compound & system & functional & remark & DOS(E_F) of cation plane 1 [per eV per cation] & DOS(E_F) of cation plane 2 [per eV per cation] & DOS(E_F) of cation plane 3 [per eV per cation] & DOS(E_F) of cation plane 4 [per eV per cation] & DOS(E_F) of cation plane 5 [per eV per cation] & DOS(E_F) of cation plane 6 [per eV per cation] \\
\hline
polar Pca2_1 Hf0.5Zr0.5O2(001) slab between the Ta faces of two TaN(111) electrodes shorted together & 8 cation planes thick, ordered alloy, rock-salt TaN strained to fit the film, abrupt single-domain model, polarization counted from cubic fluorite, with 1/2 N added for each outermost cation at its top interface, polarized toward the top interface, planes counted from the interface that the polarization points away from & r2SCAN+rVV10 & not checked against measurements; an electrode reconstructed; the film became distorted at an interface & 0.28 & 0.015 & 0.0016 & 0.00020 & 0.00066 & 0.017 \\
a shorted capacitor of wurtzite Al0.67Sc0.33N (0001) between Ti-ended TiN(111) electrodes & 8 cation planes thick, ordered alloy with zigzag chains of the rarer cation, rock-salt TiN strained to fit the film, abrupt single-domain model, with Nb in place of the metal of the electrode's first plane at its top interface, polarized toward the top interface, planes counted from the interface that the polarization points away from & r2SCAN+rVV10 & not checked against measurements; the electrode is strained by up to 5.6% & 0.093 & 0.011 & 0.0014 & 0.00017 & 0.00025 & 0.0011 \\